Computed values

According to HSE06 hybrid DFT, Cd2SiS4 [I-4] has a theoretical band gap of 3.16 eV.
At the r2SCAN meta-GGA level, LaPd2In [P63/mmc] shows a shear modulus of 31 GPa and a Young's modulus of 84 GPa.
According to the study of a defect (r²SCAN, against HSE06's band edges), interstitial He in Ir3Si5 [P21/c] has a defect's formation energy in mid-gap, under the growth that favours it of 1.82 eV and an interstitial's formation energy in mid-gap, from its element of 1.82 eV.
At the r²SCAN+rVV10 level, Zn2GaO2N [P63mc] shows a net moment of 0.00 μB/atom.